DFT results

We ran r²SCAN+rVV10 shifted to the HSE06 gap on K₂ScNpSe₄ in #10 and found that its long-wavelength limit of the optical refractive index n_∞ is 2.47, its high-frequency dielectric constant is 6.08, its index of refraction n for 589 nm light is 2.89, its double refraction at long wavelengths is 0.413, its double refraction for 589 nm light is 0.836 and its photon energy hν at the 1 per micron onset of direct absorption is 1.29 eV. When Li₅FeF₈ in #65 is calculated with r²SCAN+U shifted to the HSE06 gap, the long-wavelength limit of the optical refractive index n_∞ is 1.44, the high-frequency dielectric constant is 2.06, the index of refraction n for 589 nm light is 1.45, the double refraction at long wavelengths is 0.023, the double refraction for 589 nm light is 0.024 and the Abbe number V_d is 61. When NiV3(PO4)6 in P1 is calculated with r²SCAN+U shifted to the HSE06 gap, the long-wavelength limit of the optical refractive index n_∞ is 2.21, the high-frequency dielectric constant is 4.90, the index of refraction n for 589 nm light is 2.62, the double refraction at long wavelengths is 0.136, the double refraction for 589 nm light is 0.376 and the photon energy hν at the 1 per micron onset of direct absorption is 1.97 eV. We ran r²SCAN+U shifted to the HSE06 gap on BaCr₂PaO₈ in #2 and found that its long-wavelength limit of the optical refractive index n_∞ is 2.00, its high-frequency dielectric constant is 3.99, its index of refraction n for 589 nm light is 2.22, its double refraction at long wavelengths is 0.076, its double refraction for 589 nm light is 0.269 and its photon energy hν at the 1 per micron onset of direct absorption is 2.19 eV. When SrGeN₂ in #61 is calculated with r²SCAN shifted to the HSE06 gap, the long-wavelength limit of the optical refractive index n_∞ is 2.22, the high-frequency dielectric constant is 4.94, the index of refraction n for 589 nm light is 2.29, the double refraction at long wavelengths is 0.042, the double refraction for 589 nm light is 0.042 and the Abbe number V_d is 24. We ran r²SCAN shifted to the HSE06 gap on Ag2TeSeS2 in Cc and found that its long-wavelength limit of the optical refractive index n_∞ is 2.91, its high-frequency dielectric constant is 8.49, its index of refraction n for 589 nm light is 3.62, its double refraction at long wavelengths is 0.225, its double refraction for 589 nm light is 0.225 and its photon energy hν at the 1 per micron onset of direct absorption is 2.09 eV. We ran r²SCAN+rVV10 shifted to the HSE06 gap on C8H12O4 in P-1 and found that its long-wavelength limit of the optical refractive index n_∞ is 1.58, its high-frequency dielectric constant is 2.50, its index of refraction n for 589 nm light is 1.59, its double refraction at long wavelengths is 0.096, its double refraction for 589 nm light is 0.101 and its Abbe number V_d is 71. We ran r²SCAN+rVV10 shifted to the HSE06 gap on ScHCl₂ in #194 and found that its long-wavelength limit of the optical refractive index n_∞ is 2.10, its high-frequency dielectric constant is 4.43, its index of refraction n for 589 nm light is 2.18, its double refraction at long wavelengths is 0.160, its double refraction for 589 nm light is 0.196 and its Abbe number V_d is 21. We ran r²SCAN shifted to the HSE06 gap with spin–orbit coupling on LuTeAt in #59 and found that its long-wavelength limit of the optical refractive index n_∞ is 2.63, its high-frequency dielectric constant is 6.91, its index of refraction n for 589 nm light is 3.03, its double refraction at long wavelengths is 0.182, its double refraction for 589 nm light is 0.413 and its photon energy hν at the 1 per micron onset of direct absorption is 2.30 eV. We ran r²SCAN shifted to the HSE06 gap on Ba₂Cu₂CmNbO₈ in #123 and found that its long-wavelength limit of the optical refractive index n_∞ is 2.40, its high-frequency dielectric constant is 5.77, its index of refraction n for 589 nm light is 2.78, its double refraction at long wavelengths is 0.339, its double refraction for 589 nm light is 0.693 and its photon energy hν at the 1 per micron onset of direct absorption is 2.02 eV. When MgFe₂Br₈ in #12 is calculated with r²SCAN+U+rVV10 shifted to the HSE06 gap, the long-wavelength limit of the optical refractive index n_∞ is 1.98, the high-frequency dielectric constant is 3.90, the index of refraction n for 589 nm light is 2.12, the double refraction at long wavelengths is 0.153, the double refraction for 589 nm light is 0.239 and the Abbe number V_d is 6.4. When K₃Ru₂O₆ in #146 is calculated with r²SCAN shifted to the HSE06 gap, the long-wavelength limit of the optical refractive index n_∞ is 2.46, the high-frequency dielectric constant is 6.06, the double refraction at long wavelengths is 1.273, the double refraction for 589 nm light is 0.629, the photon energy hν at the 1 per micron onset of direct absorption is 1.73 eV and the computed absorption onset relative to the band gap is 0.02 eV.